Q: What does PBE+D3 give for MgCuPBr (space group P4/mmm)?
A: The density of states within about 0.2 eV of the Fermi level is 0.580 states/eV per atom and the mean Fermi velocity is 4.368 10⁵ m/s.

Q: What does DFT-PBEsol give for Fe$_{2}$PBr (space group R$\bar{3}$m) (pressure: 3 GPa) (remark: doubtful)?
A: The density of states within about 0.2 eV of the Fermi level is 0.515 states/eV per atom and the spin polarisation near the Fermi level is -63.65 %.